a-ZrO2 on a-Al2O3, mean line of the regular Zr atoms inside the amorphous ZrO2 in a stack by HSE06 ΔSCF (remark: one small model of the interface) → Zr 3d binding-energy shift from gaseous ZrF4, with the solid referenced to the VBM of amorphous ZrO2 and the gas to the vacuum level -11.94 eV
orthorhombic Hf0.5Zr0.5O2 sandwiched between two TiN(111) electrodes, Zr atom (bonded to 6 O at 2.13 to 2.42 Å; 2.5 Å into the orthorhombic Hf0.5Zr0.5O2 from the electrode's outer plane that the polarization points towards) in a stack by PBEsol ΔSCF on r2SCAN geometries (remark: atoms' shifts narrowly missed their lab check; one small model of the interface; the stack's own moments are left out; a final state screened by an electron from the metal, up to 1 eV under the poorly screened one; the oxide's binding energies are probably too high) → Zr 3d chemical shift with respect to ZrF4 vapour (solid's binding energy from the Fermi level, vapour's from the vacuum level) -10.12 eV
amorphous ZrO2 between Pt(111) electrodes, Zr atom (bonded to 6 O at 2.00 to 2.27 Å; 3.9 Å into the amorphous ZrO2 from the electrode's outer plane) in a stack by PBEsol ΔSCF on r2SCAN geometries (remark: atoms' shifts narrowly missed their lab check; one small model of the interface; the oxide's binding energies are probably too high) → Zr 3d chemical shift with respect to ZrF4 vapour (solid's binding energy from the Fermi level, vapour's from the vacuum level) -9.61 eV